DFT results

crystal & symmetry & method & reflectivity difference ΔR between polarisations at λ = 1064 nm [points] \\
\hline
Mg2Zr3N5 & I4/mmm & r2SCAN+rVV10 & 68 \\
Tm3S4 & C2/m, #12 & r2SCAN+rVV10 & 60 \\
Li2Zr2N3 & R-3m, #166 & r2SCAN+rVV10 & 53 \\